| compound | symmetry | functional | result |
|---|---|---|---|
| Ba3Au4Zn7 | C2/m | r2SCAN | unscreened plasma energy of free electrons 3.60 eV; least unscreened plasma energy over polarisations 2.78 eV; lowest plasmon 9.55 eV; plasmonic quality −ε1/ε2 at 633 nm 0.52; sunlight absorbed by an opaque piece 35 %; daylight through a 10 nm film 29 % |
| CaFeBN | P4/nmm | r2SCAN | unscreened plasma energy of free electrons 2.65 eV; least unscreened plasma energy over polarisations 2.16 eV; lowest plasmon 13.61 eV; sunlight absorbed by an opaque piece 58 %; daylight through a 10 nm film 46 %; width of hyperbolic range 0.00 eV |
| BiSc2TeO8 | Cmmm | r2SCAN | unscreened plasma energy of free electrons 2.65 eV; least unscreened plasma energy over polarisations 0.24 eV; lowest plasmon 1.89 eV; interband onset 2.14 eV; width of clear window above plasmon 0.26 eV; sunlight absorbed by an opaque piece 73 % |
| Y4Bi2SbAs | P2/m | r2SCAN+rVV10 | unscreened plasma energy of free electrons 2.09 eV; least unscreened plasma energy over polarisations 1.99 eV; lowest plasmon 15.27 eV; sunlight absorbed by an opaque piece 60 %; daylight through a 10 nm film 38 %; width of hyperbolic range 0.00 eV |